Calculated properties

Compound; Space group; Case; Functional; Remark; Result
acid dissociation [Pd(C3H4N2)(H2O)3]²⁺ ⇌ [Pd(C3H4N2)(OH)(H2O)2]⁺ + H⁺ in water; -; ligand, in any protonation state: imidazole; LC-ωPBE-D3(BJ)/SMD//B3LYP-D4 with no outer waters and a literature proton hydration energy; "the same calculation in ωB97M-V/SMD missed its lab check; the method's mean absolute error on like measurements is 4.1 log units"; pKa (25 °C) 2.0
monoclinic HfO2; P21/c; Ti on Hf's site; r2SCAN with HSE06 band edges; this method missed its lab check on levels; "zero-phonon line (ZPL) for hole capture at q = -1 3.95 eV; Franck-Condon shift dFC for capture of a hole by a center of charge -1 0.80 eV; ⟨ħω⟩ (h⁺ capture, initial q = -1) 71 meV; lower limit of the Huang-Rhys parameter for hole capture at q = -1 11.2; classical hole capture barrier from the configuration coordinate diagram (initial charge -1) 3.09 eV; PL FWHM (300 K, hole capture, initial charge -1) 0.60 eV"
dissociative electron attachment to gas-phase HfF2Cl2 yielding F⁻ and HfFCl2; -; -; r2SCAN-D4//ωB97X-D3(BJ); not checked against measurements; thermochemical threshold at 0 K 3.59 eV
gaseous C2F5Cl; -; name: chloropentafluoroethane; binary-encounter-Bethe (BEB) theory on Hartree-Fock orbitals with an ωB97M-V threshold; -; total electron ionization (EI) cross-section maximum 9.86 Å²
reaction SiCH3* → CH3* + Si* on Ru/Si-terminated CsCl-type RuSi(110); -; -; RPBE//rev-vdW-DF2; -; transition-state energy relative to the adsorbed reactant 1.68 eV
dissociative electron attachment to gas-phase SiF(SH) yielding F⁻ and Si(SH); -; -; ωB97M-V//ωB97X-D3(BJ); not checked against measurements; thermochemical threshold at 0 K 2.87 eV
breakup of free SnCl(NH2)3⁺ into the NH2⁺ fragment ion and its neutral partner SnCl(NH2)2; -; -; ωB97M-V//ωB97X-D3(BJ); not checked against measurements; ΔE_diss(0 K) 5.34 eV
InSb (indium(III) antimonide); F-43m; substitutional Ca on the In site at the (111) intrinsic stacking fault, charge -1; r2SCAN (VASP); "not checked against measurements; uncertain by about 0.005 eV from the potential step across the fault"; dopant segregation energy at the site closest to the fault plane, taken from the side of the polar fault with the lower dopant energy, negative values meaning segregation is favored -0.087 eV
Ce-doped polar orthorhombic ZrO2 (Pca2₁) with Ce on 12.5% of cation sites; -; (111) film at 0% biaxial strain, one quasi-random Zr28Ce4O64 cell; r2SCAN+rVV10; not checked against measurements; "a-axis lattice constant 5.302 Å; unit-cell parameter b 5.117 Å; unit-cell edge c 5.146 Å"
4H-silicon carbide; -; Ag incorporated on the Si sublattice, 4H polytype, hexagonal (h) Si site, neutral, 3 unpaired electrons, 1e20 defects/cm³; r2SCAN + T-matrix and Boltzmann transport; "this method missed its lab check; leaves out scattering by the defect's spin or reorientation"; "mean phonon-defect scattering rate at 2 THz (mass perturbation only) 0.72 ns⁻¹; mean phonon-defect scattering rate at 3 THz (mass perturbation only) 5.3 ns⁻¹; mean phonon-defect scattering rate at 4 THz (mass perturbation only) 33 ns⁻¹; mean phonon-defect scattering rate at 6 THz (mass perturbation only) 370 ns⁻¹; mean phonon-defect scattering rate at 8 THz (mass perturbation only) 85 ns⁻¹; mean phonon-defect scattering rate at 12 THz (mass perturbation only) 64 ns⁻¹"
cleavage of the Ge–O bond of GeH3-OH by HF in the presence of H3O⁺ in water; -; 3 further explicit waters, etchant at 1 mol/L, its parts already together, associative path; DLPNO-CCSD(T)/CBS//B3LYP-D4 plus ωB97M-V/SMD solvation; "this method missed its lab check; in ωB97M-V/SMD it lies below a neighboring minimum, so is no barrier from that side"; ΔG_TS1 referenced to the separate reactants (Ge–F bond making and H transfer, T = 25 °C) 15.6 kJ mol⁻¹
gaseous InMe2(NiPr2); -; name: (diisopropylamido)dimethylindium; binary-encounter-Bethe (BEB) theory on Hartree-Fock orbitals with an ωB97M-V threshold; not checked against measurements; "electron-impact ionisation rate coefficient for Maxwellian electrons at kT = 2 eV 9.7e-16 m³/s; electron-impact ionisation rate coefficient for Maxwellian electrons at kT = 3 eV 6.3e-15 m³/s; electron-impact ionisation rate coefficient for Maxwellian electrons at kT = 5 eV 3.7e-14 m³/s; electron-impact ionisation rate coefficient for Maxwellian electrons at kT = 10 eV 1.9e-13 m³/s"
the gas-phase reaction SiCl3(NCO) → SiCl3 + NCO; -; -; a collision-limit estimate on CCSD(T)//PBE0-D3(BJ); not checked against measurements; "upper-bound log10 k(p→∞) at 200 °C, with k in s⁻¹ -36.2; upper-bound log10 k(p→∞) at 300 °C, with k in s⁻¹ -26.7; upper-bound log10 k(p→∞) at 400 °C, with k in s⁻¹ -20.0"
an isolated pair of neutral As and In atoms; -; lowest electronic state found, positive if the In end is positive; scalar-relativistic r2SCAN; -; "dipole moment with the atoms 1.3 Å apart 1.07 D; dipole moment with the atoms 1.4 Å apart 1.43 D; dipole moment with the atoms 1.5 Å apart 1.77 D; dipole moment with the atoms 1.6 Å apart 2.10 D; dipole moment with the atoms 1.8 Å apart 2.68 D; dipole moment with the atoms 2 Å apart 1.40 D"
reaction Al(N(CH3)2)(Cp)* → Al(Cp)* + N(CH3)2* on Al-terminated Al3Ta(110); -; -; r2SCAN+rVV10//rev-vdW-DF2; the same calculation in rev-vdW-DF2 missed its lab check; transition-state energy relative to the adsorbed reactant 1.13 eV
polar orthorhombic Hf0.5Zr0.5O2(001) thin film (space group Pca2_1) with cobalt-terminated CoSi2(001) top and bottom electrodes shorted together; -; 8 cation planes thick, ordered alloy, fluorite-type CoSi2 strained to fit the film, abrupt single-domain model, polarization counted from cubic fluorite, at the interface that the polarization points toward; r2SCAN+rVV10; "not checked against measurements; the electrode is strained by up to 5.1%; the film reconstructed here"; "vertical distance between the outermost film cations and the electrode's surface plane 1.76 Å; first-layer buckling of the electrode 0.00 Å; electrode Bader charge (half nearest the interface) -2.13 e/nm²; average Bader charge of the film's outermost O atoms -1.27 e; z(outermost O) − z(outermost cations) in the film (z pointing outward) 0.01 Å"
bare, distorted (100) surface of cubic TaN; -; "surface Ta atom (bonded to H and 5 N; 0.6 Å below the adsorbate-free surface's top heavy atom; one of 2 alike) beside intact adsorbed SiH4, coverage 0.65 per nm²"; PBEsol ΔSCF on r2SCAN+rVV10 geometries; "its lab check passed, but had no case like this; the thin slab distorts; the surface is metastable, as it has a lower form; the slab is probably too thin, so it may be 0.4 eV off; at best metastable, as a reacted form is lower"; Ta 4f7/2 BE shift from the substrate signal -0.28 eV
GaN(0001)-(2×2)-Ga_ad, clean surface; -; neutral Sn atom on Ga's site, 1.05 nm² cell; r2SCAN+rVV10; "includes a rearrangement of the surface; the polar slab has an unscreened field"; Bader charge of the Sn atom (in an adatom's place) -0.03 e
free pair of neutral zinc and silver atoms; -; lowest electronic state found, spin-unrestricted; scalar-relativistic r2SCAN; -; "⟨S²⟩ at 0.7 Å 0.76; ⟨S²⟩ at 0.8 Å 0.76; ⟨S²⟩ at 0.9 Å 3.76; ⟨S²⟩ at 1 Å 3.76; ⟨S²⟩ at 1.1 Å 0.79; ⟨S²⟩ at 1.2 Å 0.76"
splitting of CHCHCH* into C2H2* and CH* on the tetragonal MoSi2(112) surface with silicon as the outermost layer; -; -; RPBE//rev-vdW-DF2; "not checked against measurements; the surface itself rearranges"; reaction energy for separately adsorbed reactants and products 0.01 eV
free pair of neutral aluminum and molybdenum atoms; -; lowest electronic state found, positive if the Mo end is positive; scalar-relativistic r2SCAN; -; "dipole moment with the atoms 0.5 Å apart 4.13 D; dipole moment with the atoms 0.6 Å apart 5.22 D; dipole moment with the atoms 0.7 Å apart 4.25 D; dipole moment with the atoms 0.8 Å apart 2.88 D; dipole moment with the atoms 0.9 Å apart 1.75 D; dipole moment with the atoms 1 Å apart 1.30 D"
InGaZnO4 (IGZO); P2/m; Ga antisite on the Zn site adjacent to a missing O atom, with its cations ordered, on the O site with 3 In + 1 Zn neighbours at a mean 2.12 Å, net spin 0 μB at charge +3 and 1 μB at charge +2; HSE06; "one charge is never the lowest (negative U); the pair isn't bound at some charges; such barriers missed their lab check, and real ones can be far lower"; classical hole-capture energy barrier from the crossing of the configuration-coordinate curves, initial charge +2 0.55 eV
gas-phase dissociative electron attachment e⁻ + Re(O)Me → ReMe⁻ + O; -; -; ωB97M-V//ωB97X-D3(BJ); "not checked against measurements; includes a large, rough spin-orbit shift"; thermochemical threshold at 0 K 5.79 eV
wurtzite ZnO doped with 25% Ca on the cation sites; -; (0001) film at 0% biaxial strain, one quasi-random Zn36Ca12O48 cell, single domain; r²SCAN; not checked against measurements; "e33 1.76 C/m2; e31 -0.62 C/m2; e15 -0.43 C/m2; piezoelectric stress constant e31,f of a clamped thin film -1.91 C/m2"